DFT results

C$_{8}$H$_{7}$CdFO$_{6}$ (P$\bar{1}$); r2SCAN+rVV10; formation energy per atom: -0.74 eV/atom
GeLi$_{2}$O$_{3}$ (Cmc2$_{1}$), vacancy on the O sublattice (V$_{O}$), Wyckoff position 8b at (0.15, 0.18, 0.4); HSE06 hybrid DFT (remark: further charges may be stable); E(+2/0) - E$_{VBM}$: 2.22 eV; E$_{CBM}$ - E(+2/0): 3.45 eV
(0001) AgDyPb surface (P6$_{3}$mc), terminated by Dy over Pb; r2SCAN meta-GGA; work function Φ: 3.10 eV
O$_{5}$V$_{2}$ (Cc), interstitial H (H$_{i}$), in the growth environment that most promotes this defect; r2SCAN with HSE06 band edges (remark: further charges may be stable); defect formation energy of the +1 charge state for E$_{F}$ at the valence band edge: -2.38 eV; defect formation energy of the 0 charge state for E$_{F}$ at the valence band edge: 0.22 eV
ferroelectric LiNbO$_{3}$ (R3c), Y replacing Nb (Y$_{Nb}$); DD-RSH-CAM (remark: further charges may be stable); E(+4/+2) - E$_{VBM}$: 1.90 eV; E$_{CBM}$ - E(+4/+2): 4.30 eV; E(+2/−2) - E$_{VBM}$: 2.20 eV; E$_{CBM}$ - E(+2/−2): 4.01 eV
MgCdTe2 (Pmn21), (100) surface, ending in MgCdTe2 over MgCdTe2; r2SCAN+rVV10; tensile surface stress τ averaged over in-plane directions: 0.3 N/m
Cu$_{4}$Pd (P4$_{2}$/m), neutral vacancy on the Pd sublattice (V$_{Pd}$), Pd-rich limit; r2SCAN meta-GGA; defect formation enthalpy ΔH$_{f}$: 1.62 eV
alpha-Al$_{2}$O$_{3}$, C-Zn pair (C$_{Al}$–Zn$_{Al}$); HSE06 hybrid DFT (remark: C_Al–Zn_Al(-3) has rearranged away from the named sites; the host may rearrange around C_Al–Zn_Al(-3)); metastable E(−3/−4) - E$_{VBM}$: 6.70 eV; metastable E$_{CBM}$ - E(−3/−4): 1.40 eV